Calculated properties

We ran DD-RSH-CAM on S39Si20 [#1] and found that its computed energy gap is 3.8 eV.
We ran r2SCAN+rVV10 on LiN2NaSn2 [#6] and found that its computed energy gap is 1.4 eV.
We ran r2SCAN+rVV10 on the (0001) surface of Ba2O [P-3m1] and found that its work function Φ is 3.2 eV.
We ran DFT-r2SCAN on SbZr [#63] (remark: the magnetic order is undecided) and found that its maximum local magnetic moment is 0.29 μB, its net magnetization is 0.11 T, its absolute spin polarisation at the Fermi level is 41 % and its energy of the lowest non-ferromagnetic order relative to the ferromagnetic state is 2 meV per magnetic atom.
We ran DFT-r2SCAN on Be8Cu3Si [#160] and found that its computed energy gap is 0.0 eV.
When C16GdNb15 [#229] is calculated with DFT-r2SCAN, the atomic volume is 12 Å³/atom.
When B8N24NaSr23 [#123] is calculated with DFT-r2SCAN (remark: the magnetic order is undecided), the maximum local magnetic moment is 0.15 μB, the net magnetization is 0.01 T and the absolute spin polarisation at the Fermi level is 75 %.
When Al4CoCu3 [#123] is calculated with DFT-r2SCAN, the rms Fermi velocity is 8.50 10⁵ m/s, the unscreened plasma frequency along a is 5.90 eV, the ωp,b is 5.90 eV and the ωp,c is 3.06 eV.
When ThCu2P2 [P-3m1] is calculated with DFT-r2SCAN, the B0 is 117 GPa.
We ran DFT-r2SCAN on C3CuTi4 [#194] and found that its computed energy gap is 0.0 eV.
We ran DFT-r2SCAN on interstitial H in K3Au2In5 [Ibam] and found that its change in total magnetization of the cell upon insertion of one H atom is 0.00 μB.
When AlGe2Si3Zr3(301) surface [#63] is calculated with DFT-r2SCAN, the surface energy is 1.6 J/m².
We ran r2SCAN+rVV10 on lead pyrotantalate [#65] and found that its atomic volume is 13 Å³/atom.
We ran DFT-r2SCAN on C5CrTa5W [#65] and found that its mass density is 14.17 g/cm3, its energy above the convex hull of competing phases is 26 meV atom⁻¹, its atomization energy per atom is 7.99 eV atom⁻¹ and its D(EF) is 0.35 per eV per atom.
We ran DFT-r2SCAN on AsGa2GeP3Zn [#8] (carriers: holes, level: amset, length: 16, thickness: 5, oxide: 1, gates: 2, supply: 0.7, off: -8) and found that its pFET subthreshold swing is 69 mV per decade, its DIBL of the pFET is 48 mV/V, its channel hole mobility in the transport direction is 388 cm² V⁻¹ s⁻¹ and its 1/τ_POP of channel holes is 10.5 per ps.
When barium tetragermanate [#5] is calculated with DFT-HSE06, the computed min. direct gap is 4.87 eV and the computed band-gap energy (incl. SOC) is 4.87 eV.